Simulation summary

## 2×1-reconstructed Si(100) slab with both atoms of every dimer singly F-terminated, surface Si atom (bonded to H and 3 Si; 1.5 Å below the adsorbate-free surface's top heavy atom) beside reacted trisilylamine (split into FH8NSi3 (with F from the slab, with no bond to the surface) and H (on Si)), adsorption density 0.85 nm⁻²
HSE06 ΔSCF on r2SCAN+rVV10 geometries results
remark: its lab check passed, but had no case like this; other products may be lower
core-level Si 2p3/2 binding energy (from the vacuum level of the adsorbate-free surface, calibrated to one measured line): 105.78 eV
core-level Si 2p3/2 binding-energy shift (relative to the substrate's own line): 0.06 eV